Simulation summary

Compound  System  Method  Remark  net growth per cycle of rhodium at a deposition temperature of 400 °C [atoms/nm²]
thermal ALD of Rh on Rh(111) from Rh(Me-amd)(CO)2, then B2H6  doses: 10 Pa for 2 s then 100 Pa for 10 s, with 5 s purges, Me-amd: N,N'-dimethylacetamidinate  a mean-field microkinetic model on r2SCAN+rVV10//rev-vdW-DF2 (worse than guessing on published processes)  this model missed its lab check; the model has no sink for the precursor's carbon, so any that stays limits growth; saturation is unsure, as dense layers rebuild the surface; the slab's lower magnetic state isn't used; unlimited, CVD-like growth from an endless supply of gas, with solid B favoured  12